Simulation summary

| Crystal | Case | Method | Remark | Total electron-impact ionization cross section at 12 eV [Å²] | Total electron-impact ionization cross section at 15 eV [Å²] | Total electron-impact ionization cross section at 20 eV [Å²] | Total electron-impact ionization cross section at 30 eV [Å²] | Total electron-impact ionization cross section at 50 eV [Å²] | Total electron-impact ionization cross section at 70 eV [Å²] |
|---|---|---|---|---|---|---|---|---|---|
| gaseous In(OAc)3 | name: tris(acetato)indium | binary-encounter-Bethe (BEB) theory on Hartree-Fock orbitals with an ωB97M-V threshold | not checked against measurements | 0.184 | 1.17 | 4.98 | 12.3 | 19.9 | 22.6 |
| gaseous ScOBr | name: bromooxoscandium | binary-encounter-Bethe (BEB) theory on Hartree-Fock orbitals with an ωB97M-V threshold | not checked against measurements; Hartree-Fock's electronic state may differ from DFT's | 0.552 | 2.25 | 4.55 | 7.14 | 9.02 | 9.35 |
| gaseous ZrCl4(OMe2) | name: tetrachloro(dimethyl ether)zirconium | binary-encounter-Bethe (BEB) theory on Hartree-Fock orbitals with an ωB97M-V threshold | not checked against measurements; Hartree-Fock's electronic state may differ from DFT's | 0.253 | 2.26 | 7.46 | 14.8 | 20.9 | 22.3 |
| gaseous ZrCl2Br2 | name: dibromodichlorozirconium | binary-encounter-Bethe (BEB) theory on Hartree-Fock orbitals with an ωB97M-V threshold | not checked against measurements; Hartree-Fock's electronic state may differ from DFT's | 0.135 | 2.04 | 6.60 | 12.0 | 16.1 | 16.7 |